Calculated properties

Ta4Ir5 in I4/mmm; r²SCAN; formation energy -0.64 eV per atom
Ni3Ir2Ga3 in Cmmm; r²SCAN; absorption of a small sphere in water (400 to 700 nm) 18 μm²/μm³; absorption of a small sphere in water (700 to 1350 nm) 4.2 μm²/μm³
Hf2Pt2CuZn in Ibam, orthorhombic; r²SCAN; interband ε2 (3 eV) 15; interband ε2 (5 eV) 9.9
Sc5Mg2RuRh2 in P4/mbm, tetragonal; r²SCAN; interband ε2 (0.5 eV) 102; interband ε2 (0.75 eV) 65; interband ε2 (1 eV) 46; interband ε2 (1.25 eV) 36; interband ε2 (1.5 eV) 25; interband ε2 (2 eV) 16
SrCaSi4 in I-4m2; r²SCAN; colour CIELAB (L*) 72; colour CIELAB (a*) 10; colour CIELAB (b*) 6; colour CIELAB (C*) 12
Y2IrAu3Ga4 in P-4m2, tetragonal; r²SCAN; field gradient Vzz (Y) 2.80 ×10²¹ V/m²; field gradient's asymmetry (Y) 0.43
Sr3Mg4In4 in Immm; r²SCAN; interband ε2 (3 eV) 8.5; interband ε2 (5 eV) 3.4
KScCrCl6 in C2/c, monoclinic; r2SCAN+U+rVV10; effective density of valence states at 300 K 8.6e+20 per cm³; distance to the next valence band of its spin 0.00 eV; distance to the valence top of the other spin 2.48 eV
Ca2AlMoO5 in Cc, monoclinic; r2SCAN+U; electron mass (at 16° from the normal to the bc plane) 0.40 m_e; electron mass (at 16° from c) 0.57 m_e; electron mass (along b) 0.61 m_e
Ca8ZnIn2 in C2/m, monoclinic; r²SCAN; volume 32.9 Å³ per atom
AgAl7 in Fm-3m; r²SCAN (remark: metallic, and in good metals electrons carry most of the heat); electronic thermal conductivity by Wiedemann Franz at 300 K 100 W/(m K); bulk over shear modulus 2.02; longitudinal sound speed 6.39 km/s; transverse sound speed 3.49 km/s; mean sound speed 3.89 km/s; Debye temperature 459 K; minimum lattice thermal conductivity 1.2 W/(m K)
KLiSeO3·2H2O in P1, triclinic; HSE; computed band gap 6.08 eV
Li4AlOsO6 in C2; r2SCAN shifted to the HSE06 gap; onset of direct absorption at 1 per μm 2.90 eV; computed onset above band gap 0.09 eV; onset of direct absorption at 10 per μm 3.09 eV; direct absorption at 589 nm 0.00 per μm; efficiency of an ideal solar cell 0.5 μm thick by direct absorption 5.2 %
LiRh2Be2 in P4/mbm; r²SCAN; nearest neighbours (Be–Be) 2.17 Å; nearest neighbours (Rh–Be) 2.29 Å; nearest neighbours (Li–Be) 2.40 Å
Tl2(OH)Br in P21/m; r2SCAN+rVV10; distance to the next valence band 0.27 eV
Y2Pd2Pt4B in I4/mmm; r²SCAN; states at the Fermi level 0.45 per eV per atom